Task: estimate the DFT (r2SCAN) result for Ni2CuZn in P4/mmm.
Answer: electrons per atom (filled shells, Ni 3d) 9.0, band centre from the Fermi level (filled shells, Ni 3d) -1.60 eV, electrons per atom (filled shells, Cu 3d) 9.8, band centre from the Fermi level (filled shells, Cu 3d) -2.87 eV, electrons per atom (filled shells, Zn 3d) 10 and band centre from the Fermi level (filled shells, Zn 3d) -7.31 eV

Q: What does DFT (r2SCAN) give for intermetallic Ru2ZrAl in Fm-3m, no. 225?
A: The electrons per atom (filled shells, Ru 4d) is 7.5, the band centre from the Fermi level (filled shells, Ru 4d) is -1.98 eV, the electrons per atom (filled shells, Zr 4d) is 2.9, the band centre from the Fermi level (filled shells, Zr 4d) is -2.50 eV, the electrons per atom (filled shells, Al 3p) is 2.1 and the band centre from the Fermi level (filled shells, Al 3p) is -2.99 eV.

Q: What does DFT (r2SCAN) give for intermetallic Zr6AlSn in P4/mmm, no. 123?
A: The electrons per atom (filled shells, Zr 4d) is 3.1, the band centre from the Fermi level (filled shells, Zr 4d) is -1.57 eV, the electrons per atom (filled shells, Al 3p) is 2.4, the band centre from the Fermi level (filled shells, Al 3p) is -2.31 eV, the electrons per atom (filled shells, Sn 5s) is 1.3 and the band centre from the Fermi level (filled shells, Sn 5s) is -8.23 eV.

Task: estimate the DFT (r2SCAN) result for intermetallic CaScHfPt2 in I-4m2, no. 119.
Answer: electrons per atom (filled shells, Sc 3d) 1.9, band centre from the Fermi level (filled shells, Sc 3d) -2.33 eV, electrons per atom (filled shells, Hf 5d) 3.1, band centre from the Fermi level (filled shells, Hf 5d) -2.45 eV, electrons per atom (filled shells, Pt 5d) 8.9 and band centre from the Fermi level (filled shells, Pt 5d) -4.01 eV

Task: estimate the DFT (r2SCAN) result for LaY4P5 (lanthanum yttrium phosphide) in Immm, no. 71.
Answer: electrons per atom (filled shells, La 5d) 2.0, electrons per atom (filled shells, La 4f) 0.2, band centre from the Fermi level (filled shells, La 4f) -1.46 eV, electrons per atom (filled shells, Y 4d) 1.9, electrons per atom (filled shells, P 3p) 4.0 and band centre from the Fermi level (filled shells, P 3p) -2.03 eV

Task: estimate the DFT (r2SCAN) result for Au14GeSb in Amm2, no. 38.
Answer: electrons per atom (filled shells, Au 5d) 9.8, band centre from the Fermi level (filled shells, Au 5d) -4.32 eV, electrons per atom (filled shells, Ge 4s) 1.8, band centre from the Fermi level (filled shells, Ge 4s) -7.80 eV, electrons per atom (filled shells, Ge 4p) 2.7 and band centre from the Fermi level (filled shells, Ge 4p) -4.23 eV

Q: What does DFT (r2SCAN) give for intermetallic Y6Ni2Pd in Immm, no. 71?
A: The electrons per atom (filled shells, Y 4d) is 2.1, the band centre from the Fermi level (filled shells, Y 4d) is -1.54 eV, the electrons per atom (filled shells, Ni 3d) is 8.9, the band centre from the Fermi level (filled shells, Ni 3d) is -2.06 eV, the electrons per atom (filled shells, Pd 4d) is 9.3 and the band centre from the Fermi level (filled shells, Pd 4d) is -3.30 eV.

Task: estimate the r²SCAN+U result for NaInPu2Cl8 in P2/m.
Answer: electrons per atom (filled shells, Cl 3p) 5.4 and band centre from the valence band top (filled shells, Cl 3p) -3.03 eV

Q: What does DFT (r2SCAN) give for intermetallic La3Ni4Al7 in C2/m, no. 12?
A: The electrons per atom (filled shells, La 5d) is 2.5, the band centre from the Fermi level (filled shells, La 5d) is -2.45 eV, the electrons per atom (filled shells, La 4f) is 0.2, the band centre from the Fermi level (filled shells, La 4f) is -1.61 eV, the electrons per atom (filled shells, Ni 3d) is 8.9 and the band centre from the Fermi level (filled shells, Ni 3d) is -1.94 eV.

Task: estimate the DFT (r2SCAN) result for LaMn3Si2 in C2/m.
Answer: electrons per atom (filled shells, La 5d) 2.3, band centre from the Fermi level (filled shells, La 5d) -2.44 eV, electrons per atom (filled shells, La 4f) 0.2, band centre from the Fermi level (filled shells, La 4f) -1.72 eV, electrons per atom (filled shells, Mn 3d) 5.6 and band centre from the Fermi level (filled shells, Mn 3d) -3.22 eV

Task: estimate the r²SCAN+rVV10 result for intermetallic Sr2NiPt in R3m, no. 160.
Answer: electrons per atom (filled shells, Ni 3d) 9.0, band centre from the Fermi level (filled shells, Ni 3d) -1.60 eV, electrons per atom (filled shells, Pt 5d) 9.3 and band centre from the Fermi level (filled shells, Pt 5d) -3.51 eV

Q: What does DFT (r2SCAN) give for intermetallic ZrAuZnSn in Pmmm, no. 47?
A: The electrons per atom (filled shells, Sn 5s) is 1.5, the band centre from the Fermi level (filled shells, Sn 5s) is -8.06 eV, the electrons per atom (filled shells, Sn 5p) is 3.1 and the band centre from the Fermi level (filled shells, Sn 5p) is -3.68 eV.

Task: estimate the DFT (r2SCAN) result for Pd8PtSb2 in C2/m.
Answer: electrons per atom (filled shells, Sb 5p) 3.1 and band centre from the Fermi level (filled shells, Sb 5p) -4.72 eV

Task: estimate the r²SCAN+U result for ZnCoTeO6 in P-31c, no. 163.
Answer: electrons per atom (filled shells, Te 5p) 1.2, band centre from the valence band top (filled shells, Te 5p) -5.51 eV, electrons per atom (filled shells, O 2p) 5.0 and band centre from the valence band top (filled shells, O 2p) -2.85 eV

Q: What does DFT (r2SCAN) give for intermetallic La2IrZn3 in Cm, no. 8?
A: The electrons per atom (filled shells, La 5d) is 2.6, the band centre from the Fermi level (filled shells, La 5d) is -2.24 eV, the electrons per atom (filled shells, La 4f) is 0.2, the band centre from the Fermi level (filled shells, La 4f) is -1.53 eV, the electrons per atom (filled shells, Ir 5d) is 8.2 and the band centre from the Fermi level (filled shells, Ir 5d) is -2.31 eV.

Task: estimate the DFT (r2SCAN) result for intermetallic ScZnIn in P6_3/mmc, no. 194.
Answer: electrons per atom (filled shells, Sc 3d) 2.0, band centre from the Fermi level (filled shells, Sc 3d) -1.57 eV, electrons per atom (filled shells, Zn 3d) 9.9, band centre from the Fermi level (filled shells, Zn 3d) -7.57 eV, electrons per atom (filled shells, In 5s) 1.3 and band centre from the Fermi level (filled shells, In 5s) -6.20 eV

Task: estimate the DFT (r2SCAN) result for Cs2KTlF6 (cesium potassium thallium fluoride) in C2/m, no. 12.
Answer: electrons per atom (filled shells, Cs 5p) 5.9, band centre from the valence band top (filled shells, Cs 5p) -4.84 eV, electrons per atom (filled shells, K 3p) 6.0, band centre from the valence band top (filled shells, K 3p) -9.36 eV, electrons per atom (filled shells, Tl 6s) 0.6 and band centre from the valence band top (filled shells, Tl 6s) -4.13 eV

Q: What does DFT (r2SCAN) give for intermetallic VFe3Ni4 in I4/mmm, no. 139?
A: The electrons per atom (filled shells, V 3d) is 4.0, the band centre from the Fermi level (filled shells, V 3d) is -2.59 eV, the electrons per atom (filled shells, Fe 3d) is 6.7, the band centre from the Fermi level (filled shells, Fe 3d) is -3.07 eV, the electrons per atom (filled shells, Ni 3d) is 8.8 and the band centre from the Fermi level (filled shells, Ni 3d) is -2.42 eV.

Q: What does DFT (r2SCAN) give for NiS (nickel sulfide) in P6_3/m, no. 176?
A: The electrons per atom (filled shells, Ni 3d) is 8.7, the band centre from the Fermi level (filled shells, Ni 3d) is -2.41 eV, the electrons per atom (filled shells, S 3p) is 4.6 and the band centre from the Fermi level (filled shells, S 3p) is -4.71 eV.

Q: What does r²SCAN+U give for Ra2UZrO6 in Fm-3m?
A: The electrons per atom (filled shells, O 2p) is 4.9 and the band centre from the valence band top (filled shells, O 2p) is -4.29 eV.

Q: What does DFT (r2SCAN) give for Ba2Zn15Ga2 in R-3m?
A: The electrons per atom (filled shells, Ba 5p) is 6.0, the band centre from the Fermi level (filled shells, Ba 5p) is -13.25 eV, the electrons per atom (filled shells, Zn 3d) is 10, the band centre from the Fermi level (filled shells, Zn 3d) is -7.64 eV, the electrons per atom (filled shells, Ga 4s) is 1.5 and the band centre from the Fermi level (filled shells, Ga 4s) is -6.34 eV.

Task: estimate the DFT (r2SCAN) result for intermetallic YPd4Ga2Al in R-3m, no. 166.
Answer: electrons per atom (filled shells, Ga 4p) 2.3, band centre from the Fermi level (filled shells, Ga 4p) -3.30 eV, electrons per atom (filled shells, Al 3p) 2.0 and band centre from the Fermi level (filled shells, Al 3p) -4.57 eV

Task: estimate the r²SCAN+rVV10 result for C5H5CoN2S2 in P2_1/c, no. 14.
Answer: electrons per atom (filled shells, H 1s) 0.7, band centre from the valence band top (filled shells, H 1s) -6.55 eV, electrons per atom (filled shells, S 3p) 3.4 and band centre from the valence band top (filled shells, S 3p) -3.41 eV

Q: What does DFT (r2SCAN) give for Th2Te3O11 in P21/c?
A: The electrons per atom (filled shells, Te 5p) is 1.7, the band centre from the valence band top (filled shells, Te 5p) is -4.52 eV, the electrons per atom (filled shells, O 2p) is 4.9 and the band centre from the valence band top (filled shells, O 2p) is -2.46 eV.

Q: What does DFT (r2SCAN) give for Rh4Zn3Sn in P4/mmm?
A: The electrons per atom (filled shells, Rh 4d) is 8.7, the band centre from the Fermi level (filled shells, Rh 4d) is -2.27 eV, the electrons per atom (filled shells, Zn 3d) is 10, the band centre from the Fermi level (filled shells, Zn 3d) is -6.97 eV, the electrons per atom (filled shells, Sn 5s) is 1.3 and the band centre from the Fermi level (filled shells, Sn 5s) is -8.62 eV.

Task: estimate the r²SCAN+U result for LaMnO4 (lanthanum manganese oxide) in P2_1/c, no. 14.
Answer: electrons per atom (filled shells, La 5d) 1.1, band centre from the valence band top (filled shells, La 5d) -3.73 eV, electrons per atom (filled shells, La 4f) 0.2, band centre from the valence band top (filled shells, La 4f) -2.74 eV, electrons per atom (filled shells, Mn 3d) 4.8 and band centre from the valence band top (filled shells, Mn 3d) -4.50 eV

Q: What does r²SCAN+U+rVV10 give for CuZn(OH)3Cl in P2_1/m, no. 11?
A: The electrons per atom (filled shells, H 1s) is 0.3, the band centre from the valence band top (filled shells, H 1s) is -6.32 eV, the electrons per atom (filled shells, Cl 3p) is 5.7 and the band centre from the valence band top (filled shells, Cl 3p) is -1.91 eV.

Task: estimate the r²SCAN+rVV10 result for In2GaSnSe6 (indium gallium tin selenide) in C2/c, no. 15.
Answer: electrons per atom (filled shells, In 5s) 1.0, band centre from the Fermi level (filled shells, In 5s) -6.57 eV, electrons per atom (filled shells, In 5p) 1.6, electrons per atom (filled shells, Ga 4s) 1.0, band centre from the Fermi level (filled shells, Ga 4s) -7.75 eV and electrons per atom (filled shells, Ga 4p) 1.7

Task: estimate the r²SCAN+U result for K4Co(PO4)2 in C2/m, no. 12.
Answer: electrons per atom (filled shells, K 3p) 6.0, band centre from the valence band top (filled shells, K 3p) -12.25 eV, electrons per atom (filled shells, Co 3d) 7.2, band centre from the valence band top (filled shells, Co 3d) -2.50 eV, electrons per atom (filled shells, P 3p) 1.1 and band centre from the valence band top (filled shells, P 3p) -5.22 eV

Q: What does DFT (r2SCAN) give for Y8AuGe5 (yttrium gold germanide) in I-4, no. 82?
A: The electrons per atom (filled shells, Y 4d) is 2.0, the band centre from the Fermi level (filled shells, Y 4d) is -2.07 eV, the electrons per atom (filled shells, Au 5d) is 9.5, the band centre from the Fermi level (filled shells, Au 5d) is -5.13 eV, the electrons per atom (filled shells, Ge 4s) is 1.4 and the band centre from the Fermi level (filled shells, Ge 4s) is -8.20 eV.

Task: estimate the DFT (r2SCAN) result for intermetallic Zr2Ni2In in P4_2/mnm, no. 136.
Answer: electrons per atom (filled shells, Zr 4d) 3.1, band centre from the Fermi level (filled shells, Zr 4d) -2.29 eV, electrons per atom (filled shells, Ni 3d) 8.8, band centre from the Fermi level (filled shells, Ni 3d) -2.17 eV, electrons per atom (filled shells, In 5s) 1.1 and band centre from the Fermi level (filled shells, In 5s) -6.32 eV

Q: What does r²SCAN+U give for Sr10CoFe4Mo5O30 in P1, no. 1?
A: The electrons per atom (filled shells, O 2p) is 5.1 and the band centre from the valence band top (filled shells, O 2p) is -4.15 eV.